1. crystalline Hf₃TiN₄ in contact with a-ZrO₂: r2SCAN with HSE06 band edges (remark: a learned potential made the glass; doubtful) EF − Ev at the interface 4.296 eV